At the PBEsol ΔSCF on r²SCAN geometries level, the Sn-vacancy pair (Sn(In)–V(Zn)) in monoclinic InGaZnO4 (indium gallium zinc oxide) (space group P2/m) (Ga and Zn ordered in rows, charge -1, on the In site with 6 O at 2.17 to 2.23 Å, atom: O with 1 Sn at 2.02 Å and 2 In at 2.12 to 2.13 Å, 2.0 Å from the defect) (remark: such values missed their lab check) shows a ΔE_B(O 1s) relative to the same site in the perfect lattice of -0.57 eV and a ΔE_B(O 1s) relative to the perfect-crystal O site average of -0.80 eV.